Formula & Space group & Case & Theory & Remark & Result & measured \\
\hline
As₂In₆P₃Sb & P1 & Te substituting for As (Te(As)), on 1 of 6 sublattice sites & HSE06 hybrid DFT & doubtful & substitutional energy 0.79 eV & - \\
MgRhF6 & R-3 & Bi substituting for Rh, 1 in 4 & EV93 & doubtful: the moment doesn't fit the electron count, so bands are partly filled on this k-mesh & total spin moment per cell 2.848 μB; maximum spin magnetic moment on a single atom 0.662 μB & - \\
Al₂As₂In₃N₃ & Cm & neutral vacant In site (Va(In)) (site 2 of 3), 30-site supercell, all Δμ = 0 relative to the elemental phases & HSE06 hybrid DFT & doubtful: it includes the strain energy of another functional's geometry & defect formation enthalpy ΔHf 4.24 eV & - \\
BiInSb₂Se₆ & Cm & ultrathin sheet, 2-layer & r2SCAN+D4 & - & electron effective mass 0.16 m0 & - \\
CaGa₄V₂ & I4/mmm & (101) face, 12.1-Å-thick slab & DFT (PBEsol) & - & E_surf 1.55 J m⁻² & - \\
MgPbSe2 & C2/m & (100) surface, 16.2 Å film & DFT (PBEsol) & - & E_vac − E_CBM 3.53 eV & - \\
CSi & P3m1 & Ge substituting for C (Ge(C)) (site 1 of 5), on 1 of 35 sublattice sites & DFT (PBEsol) & - & substitutional energy 4.07 eV & - \\
Ta4IrCo & P4/mcc & - & r2SCAN meta-GGA & - & cell length a 6.189 Å; lattice constant c 5.120 Å & - \\
Ag₇Sn & Fm-3m & neutral vacant Sn site (Va(Sn)), Sn-rich environment, 32 atoms per supercell & HSE06 hybrid DFT & doubtful: it includes the strain energy of another functional's geometry & defect formation enthalpy ΔHf 1.15 eV & - \\
BeHg₂SeTe₃Zn & Pm & - & PET-MAD-S 1.6 (machine-learned potential) & - & V/N 28.6 Å³ per atom & - \\
O₄TiV & Pmma & (100) face, 5.7-Å-thick slab & PBEsol+DMFT & - & largest persistent d-electron local moment in the paramagnet 0.916 μB; max. d-shell μ_inst 1.697 μB & - \\
ordered In₀.₇₅Al₀.₂₅P₀.₂₅As₀.₇₅ & Pm & neutral In interstitial (Inᵢ), 32-site supercell, all Δμ = 0 relative to the elemental phases & DFT (PBEsol) & - & defect formation enthalpy ΔHf 2.93 eV & - \\
Mg₆O₂S₃SeTe₂Zn₂ & Pmm2 & - & HSE12s & - & calculated electronic band gap 0.63 eV & - \\
face-centered cubic Pd & - & (111) face, 17.9-Å-thick slab & r2SCAN meta-GGA & - & E_surf 1.53 J m⁻² & Pd (fcc, Fm-3m): mean surface energy = 2.1 J/m² \\
AgCuO₆V₂ & Immm & - & mBEEF & doubtful: it includes the strain energy of another functional's geometry & E_form -1.74 eV per atom & - \\
IrMo & Pmma & - & r2SCAN meta-GGA & - & density of electronic states g(E) within roughly 0.4 eV on either side of the Fermi level 0.621 states/eV per atom & - \\
RhPd2Cu5 & I4/mmm & (100) surface, 7.6 Å film & DFT (PBEsol) & - & E_surf 1.91 J m⁻² & - \\
stannite Cu₂GeSe₄Zn & I-42m & Re substituting for Cu (Re(Cu)), on 1 of 8 sublattice sites & r2SCAN meta-GGA & doubtful: the moment doesn't fit the electron count, so bands are partly filled on this k-mesh & total spin moment per cell 0.750 μB; maximum spin magnetic moment on a single atom 0.370 μB & - \\
Mo3Pd2N & P4132 & (001) surface, 10.2 Å film & PET-MAD-S 1.6 (machine-learned potential) & - & E_surf 2.80 J m⁻² & - \\
Y3NiSn5 & P-62m & (10-10) surface, 19.9 Å film & DFT-LDA & doubtful: it includes the strain energy of another functional's geometry & E_surf 0.72 J m⁻² & - \\
MAX-phase AlNTi₂ & - & Mg substituting for Al (Mg(Al)), on 1 of 8 sublattice sites & rMS-RPBEl & doubtful: it includes the strain energy of another functional's geometry & substitutional energy 1.20 eV & - \\
Al₂NbRh & P4/mmm & - & HSE06 hybrid DFT & - & density of electronic states g(E) within roughly 0.2 eV on either side of the Fermi level 0.301 states/eV per atom; mean magnitude of the group velocity on the Fermi surface 6.051 10⁵ m/s & - \\
Co₄MgZr & F-43m & neutral vacant Co site (Va(Co)), supercell size: 24 atoms & r2SCAN meta-GGA & - & average displacement of first-nearest-neighbor atoms away from the defect site -0.042 Å; maximum host-atom displacement 0.043 Å & - \\
AlB2-type B₂Y & - & W substituting for Y (W(Y)), on 1 of 18 sublattice sites & MACE-MPA-0 (machine-learned potential) & - & substitutional energy 0.84 eV & - \\
Fe₂MnNi & P-6m2 & - & r2SCAN meta-GGA & - & cell length a 2.590 Å; lattice constant c 8.436 Å & - \\
ordered InP₀.₆₂₅As₀.₂₅Sb₀.₁₂₅ & Amm2 & neutral vacant P site (Va(P)) (site 1 of 2), 32-site supercell, all Δμ = 0 relative to the elemental phases & PET-OMat-S (machine-learned potential) & - & defect formation enthalpy ΔHf 2.18 eV & - \\
Pd₅Zn & P-62m & (10-10) face, 8.2-Å-thick slab & DFT (PBEsol) & - & E_surf 1.98 J m⁻² & - \\
TiSn3S6Se2 & R-3m & - & r2SCAN meta-GGA & - & median photon energy of the optical transitions 4.287 eV & - \\
V & Im-3m & (0001) face, 10.6-Å-thick slab & HISS & - & calculated electronic band gap 0.00 eV & bulk V (Im-3m): band gap = 0 eV (a metal, no gap) \\
Zn8SeTe7 & Cm & neutral Zn vacancy (site 4 of 6), 32-atom cell & r2SCAN meta-GGA & - & average displacement of first-nearest-neighbor atoms away from the defect site -0.064 Å; maximum host-atom displacement 0.099 Å & - \\
Hf₆Sn₂Zn & - & (10-10) thin film, around 13 Å in thickness, indices relative to the ordered structure's axes, outermost Sn exchanged for Sb & HSEsol & - & electron work function 3.94 eV & - \\
Ag₃Te₄V & Pmn2₁ & I substituting for Te (I(Te)) (site 3 of 3), on 1 of 16 sublattice sites & PET-OMat-S (machine-learned potential) & - & substitutional energy -0.32 eV & - \\